Simulation summary

- Ta2NbIr [P42/mmc], neutral Ta-on-Ir antisite, 32-atom cell: HSE12s density of states within about 0.4 eV of the Fermi level 0.461 states/eV per atom
- In2AlTe4 [I-42m], v_Te× defect, 28-atom host supercell: TM density of states within about 0.4 eV of the Fermi level 0.244 states/eV per atom
- Hf2MnB2 [P4/mbm], Re substituting for Mn, 1 in 6: optB88-vdW density of states within about 0.4 eV of the Fermi level 0.406 states/eV per atom
- (110)-oriented AuAg8 surface [I4/mmm], 18.2-Å-thick slab: HSE06 work function 4.13 eV